Simulation summary

PBE gives orthorhombic YMgScO4 (space group Cmc21) a formation energy of -3.25 eV/atom.

r2SCAN gives Hf2Ta2O9 (space group P21/c) a formation energy of -3.40 eV/atom.

r2SCAN gives chalcopyrite ZnGeAs2 (space group I-42d) a formation energy of -0.23 eV/atom. When ZnGeAs2 (I-42d) is measured, the formation enthalpy is -73.2 kJ/mol.

PBE gives rhombohedral Ta3VO6 (space group R-3) a formation energy of -2.33 eV/atom.

r2SCAN+U predicts that monoclinic CsCuFeF6 (space group C2/c) has a formation energy of -2.52 eV/atom.

r2SCAN predicts that monoclinic Li4PdO4 (space group C2/m) has a formation energy of -1.59 eV/atom.

r2SCAN predicts that tetragonal NaRhGeO4 (space group P4122) has a formation energy of -1.58 eV/atom.

r2SCAN gives tetragonal BaMgNH (space group P4/nmm) a formation energy of -0.68 eV/atom.

PBE predicts that rutile-type SiO2 has a formation energy of -2.59 eV/atom. Measurements on SiO2 (P42/mnm) find a formation enthalpy of -874.4 kJ/mol (stishovite, 298 K).

r2SCAN gives LiSrAuC4 (space group P1) a formation energy of 0.11 eV/atom.

PBE0 predicts that rhombohedral MgHfO3 (space group R-3) has a formation energy of -3.26 eV/atom.

r2SCAN predicts that monoclinic Ta4BeB7 (space group C2) has a formation energy of -0.71 eV/atom.